DFT results

vdW-DF-C09 run on PdSnSe4, sheet finished: ionization potential (IP) = 5.78 eV
DFT-r2SCAN run on O7 Ti2 V2(010) surface (#12), 8.6 Å film finished: mean NN distance = 1.838 Å, distance between the top and bottom atomic planes of the slab = 7.689 Å, shortest interatomic distance = 1.786 Å
DFT-HSE06 run on Cd2 Pb2 S5 Sn1 (#166), F replacing S (F_S) (next to 3 Cd and 3 Pb), 1 in 20 (remark: doubtful: the cells may differ in a second way, such as a distortion that only some of them made, so their differences needn't come from the stated change) finished: computed largest energy gap near the Fermi level = 1.417 eV
PET-OMat-S (machine-learned potential) run on Hf1 Mg1 Pd1 Pt1(110) surface (#216), 4.6 Å film finished: γ_surf = 1.26 J/m²
HISS run on In3 Mg2(0001) surface (#166), 12.2 Å film finished: electronic DOS in a window of about ±0.2 eV centered on the Fermi energy = 0.455 states/eV per atom
HISS run on Mg1 Nb2 Rh3(110) surface (#123), 8.3 Å film finished: computed electronic band gap = 0.00 eV
DFT-PBEsol run on Fe1 Ni1 Te1, Co replacing Fe (Co_Fe) in a sheet, 1 in 8 finished: electronic DOS in a window of about ±0.4 eV centered on the Fermi energy = 0.765 states/eV per atom, spin polarization near EF = -19.22 %, total magnetization of the cell = 18.65 μ_B, maximum site-projected spin moment = 2.410 μ_B
DFT-r2SCAN run on Co2 Ga2 Sr1, slab cut parallel to the (100) plane, about 10 Å thick, with Sn for the outermost Ga finished: magnetic moment = 0.51 μ_B/atom
DFT-r2SCAN run on Ta2CrS5Se (Cm), sheet, 2 layers (remark: doubtful) finished: electron work function = 5.79 eV
DFT-PBEsol run on As2 Bi3 Ca3 P1 Se3 (#8) finished: incompressibility = 57 GPa
DFT-r2SCAN run on Ti8 Zn1(001) surface (#139), 5.9 Å film finished: γ_surf = 1.86 J/m²
DFT-PBEsol run on Ag1 Al4 Cu1 Ni1 (#6) finished: formation energy per atom = -0.15 eV per atom